Task: estimate the r2SCAN+rVV10 result for HfS2 (P-3m1) with Cl on 5.56% of the S sites (1.7×10²¹ cm⁻³) (bulk layered crystal, periodic array of neutral dopants, at the undoped r2SCAN+rVV10 lattice) (remark: not checked against measurements).
Answer: average relative lattice constant change expected on relaxing the supercell -0.054 %, lattice strain Δc/c₀ at zero stress 0.431 %, basal-plane strain upon cell relaxation -0.296 %, linear lattice strain per unit dopant concentration -0.32 Å3 and theoretical strain-only band gap change ΔEg on doping -0.001 eV

Q: What does HSE06 ΔSCF on r2SCAN geometries give for the nearest metal to an H on metal at interstitial H (charge -1) in a-InGaZnO (In:Ga:Zn = 3:1:2) (remark: not checked against measurements; a learned potential made the glass; some sites include a lasting rearrangement of the glass; most sites probably have a lower form)?
A: The In 3d ΔBE spread (1σ over the 10 selected sites that are In) is 0.19 eV.

Q: What does HSE06 on r2SCAN geometries give for C1 Si1 in F-43m (under uniaxial strain perpendicular to (111), in-plane lattice parameters fixed) (remark: not checked against measurements)?
A: The ideal strength under uniaxial strain (estimated at the r2SCAN peak strain) is 50.5 GPa.

Q: What does LDA on r2SCAN+rVV10 geometries give for a vacuum-separated Hf0.5Zr0.5O2 (111) slab containing 6 cation planes and constructed from the non-centrosymmetric orthorhombic structure (space group Pca2_1) (polar axis c, Hf and Zr in alternate planes, 1×2 cell, with 2 × (OH⁻ added on the positive face and H⁺ added on the negative face), doped with 1 Si for Hf per 91 Å² cell, dopants in the outermost cation layer at the polarization's negative face) (remark: not checked against measurements)?
A: The E_sol (α-cristobalite in, m-HfO2 out) is 0.656 eV per Si.